Computed values

At the r²SCAN level, F on O's site next to Si on Hf's site in monoclinic HfO2 (space group P21/c) (charge -1, on the O site with 4 Hf at 2.14 to 2.25 Å, atom: Hf with 6 O at 2.00 to 2.20 Å and 1 F at 2.17 Å, 2.2 Å from the defect) shows a ground-state q_Bader(Hf) of 2.65 e and a shift in the QTAIM atomic charge of Hf from its value in the defect-free crystal of 0.00 e.

At the r²SCAN level, the N-C pair (N(O)–C(O)) in ordered Hf0.5Zr0.5O2 (space group Pc) (polar orthorhombic phase, Hf and Zr in alternate (001) planes, charge -1, on the O site with 2 Hf at 2.12 to 2.24 Å and 2 Zr at 2.15 to 2.26 Å and the O site with 2 Zr at 2.04 to 2.16 Å and 1 Hf at 2.13 Å, atom: Hf with 5 O at 2.03 to 2.36 Å, 1 N at 2.07 Å and 1 C at 2.31 Å, 2.1 Å from the defect) shows a ground-state q_Bader(Hf) of 2.45 e and a shift in the QTAIM atomic charge of Hf from its value in the defect-free crystal of -0.21 e.